Calculated properties

Mn$_{2}$IrRh$_{2}$PtAl$_{2}$ (space group I$\bar{4}$, no. 82)
functional: PBEsol+DMFT
calculated bandgap: 0.00 eV